Computed values

r2SCAN gives Te substituting for Sb in Ga2AlPSb2 [Cm] (1 in 10) a theoretical largest spacing between adjacent energy levels near the Fermi level of 0.980 eV and a theoretical gap between the highest occupied and lowest unoccupied levels of 0.000 eV. MS1 gives the (11-20) surface of HfWN [P3m1] (4.7 Å film) (remark: doubtful: it includes the strain energy of another functional's geometry) a specific surface energy of 2.28 J m⁻². WC predicts that As substituting for Si (next to 3 Pd, 1 Si and 5 Ti) in Ti2PdSi2 [C2/m] (1 in 12) (remark: doubtful: it includes the strain energy of another functional's geometry) has a substitution energy of 0.64 eV. HSE06 predicts that CaMg6In4 [P-6m2] has a D(E) averaged from about 0.4 eV below to about 0.4 eV above E<sub>F</sub> of 0.319 states/eV per atom. PBEsol+D3 gives rhombohedral SrMgSe<sub>2</sub> [R-3m] (remark: without LO-TO splitting) a maximum zone-center phonon frequency (no LO-TO splitting) of 268 cm⁻¹. PBEsol gives a (100)-oriented surface of tetragonal TiNb [P4/nmm] (13.0 Å thick film) a work function Φ of 3.60 eV. PBEsol predicts that the (110) surface of CaY4Rh5 [P4/mmm] (4.8 Å film) has a specific surface energy of 1.25 J m⁻². r2SCAN predicts that orthorhombic Zr<sub>2</sub>Ru<sub>3</sub>NiSi<sub>3</sub> [Amm2] has a D(E) averaged from about 0.4 eV below to about 0.4 eV above E<sub>F</sub> of 0.577 states/eV per atom, a Hill-averaged shear modulus G<sub>H</sub> of 70.89 GPa, a modulus of elasticity (Hill average) of 190.8 GPa, a VRH Poisson's ratio of 0.345, a polycrystalline longitudinal elastic wave velocity v<sub>l</sub> of 6.190 km/s and a polycrystalline shear wave velocity of 3.009 km/s.